Simulation summary

Sc2IrRhPt2Zn2 (P-4m2, tetragonal) by r²SCAN => N(E) within ~0.4 eV of EF 0.364 states/eV per atom, E_mix (ref. ScRhPtZn and ScIrPtZn, both F-43m) -0.566 meV/atom
CoPt2Cu2 (R-3m, rhombohedral) by DFT-LDA => theoretical energy gap 0.00 eV
Ge3Si2C (P3m1, trigonal), neutral germanium-on-carbon antisite defect (Ge_C), 54-atom cell, chemical potentials of the pure elements by DFT-LDA (remark: doubtful: it includes the strain energy of another functional's geometry) => E_form -2.69 eV
La3MoO6 (R-3), neutral Mo vacancy (site 1 of 2), 40-atom cell by r²SCAN (remark: not the ground state; doubtful: two programs disagree under PBEsol) => total magnetic moment per cell 6 μ_B
Hf2Rh2In (100) surface (P4/mbm, tetragonal), 11.3 Å thick layer by HSE (remark: doubtful) => N(E) within ~0.2 eV of EF 0.376 states/eV per atom
Ti3Pd5 (P4/mmm, tetragonal), titanium-site cadmium (Cd_Ti) (next to 9 Pd and 5 Ti), dopant: Cd, 8.33% by HSE => N(E) within ~0.4 eV of EF 0.444 states/eV per atom
Pd6InBi2 (P-62m, hexagonal) by MACE-MPA-0 (machine-learned potential) => elastic stiffness coefficient c44 26.89 GPa, isotropic Poisson ratio (VRH) 0.396, isotropic aggregate VP 3.510 km s⁻¹, speed of sound (shear waves, polycrystal) 1.457 km s⁻¹, Debye characteristic temperature from elastic data 185.8 K
LaAuO3 (P21/m, monoclinic) by SevenNet-l3i5 (machine-learned potential) => bulk modulus K 92 GPa
KLi2Sb (Pmmn, orthorhombic) by r2SCAN+rVV10 => theoretical minimum direct energy gap 1.308 eV
Pt2CuGa (P4/mmm, tetragonal) by DFT-LDA => N(E) within ~0.4 eV of EF 0.230 states/eV per atom
ZrPd3 (I4/mmm, tetragonal) by PET-OMat-S (machine-learned potential) (remark: without LO-TO splitting) => highest-frequency Γ mode without LO–TO splitting 172 cm⁻¹
Ni2B (dinickel boride) (Pnma, orthorhombic), (001)-oriented surface, 9.3 Å thick layer by HSE12 => work function Φ 4.88 eV
Y3Zn4Ga4 (C2/m), neutral Zn vacancy, 33-atom cell by GGA-PBEsol => N(E) within ~0.4 eV of EF 0.370 states/eV per atom
FrSeO2F (010) surface (P21/m, monoclinic), 9.9 Å thick layer by r2SCAN+D3(BJ)-ATM => EA 2.96 eV
CoPt7 (Fm-3m, cubic), cobalt-site copper (Cu_Co), on 1 of 4 sublattice sites by GGA-PBEsol => ΔE_sub -0.49 eV
MnBiO4 (110) surface (I41/amd, tetragonal), 5.1 Å thick layer by r²SCAN => specific surface energy 0.47 J/m^2
Ti2Co3Ni (R-3m, rhombohedral), titanium-site hafnium (Hf_Ti), on 1 of 8 sublattice sites by rev-vdW-DF2 (remark: doubtful: the cells may be in different spin or electronic states, so their differences needn't come from the stated change) => N(E) within ~0.4 eV of EF 1.421 states/eV per atom
Ti3In (Fm-3m), (110) surface, 4.6 Å film by GGA-PBEsol => mean NN distance 2.716 angstrom
RhCoZnSn (F-43m, cubic) by MS-B86bl => theoretical energy gap 0.00 eV
Mg5Pd6Sn (P2/m, monoclinic), palladium-site zinc (Zn_Pd) (next to 7 Mg, 6 Pd and 1 Sn), on 1 of 12 sublattice sites by HISS => N(E) within ~0.4 eV of EF 0.278 states/eV per atom
Ti2Co3Cu3 (Fmmm, orthorhombic) by EAM (force field) (remark: doubtful: it relaxed to a cell whose proportions differ from the given one's by over 8%) => speed of sound (shear waves, polycrystal) 2.357 km s⁻¹, Debye characteristic temperature from elastic data 336.8 K
Zr2Ni2GaSb (110) surface (I-42d, tetragonal), 10.5 Å thick layer by r²SCAN => mean NN distance 2.507 angstrom, height difference between the highest and lowest nuclei in the film 8.934 angstrom, smallest interatomic separation 2.460 angstrom
SrRuIr2Ga4 (R-3m), Co substituting for Ru, 1 in 4 by r²SCAN => a-axis lattice constant 4.208 angstrom, lattice parameter c 27.49 angstrom, mean dopant-site bond length (CN = 8) 2.536 angstrom, ΔV_atom/V_atom -0.629 %
Ag3Sn (100) surface (Imm2, orthorhombic), 6.3 Å thick layer by GGA-PBEsol => specific surface energy 0.78 J/m^2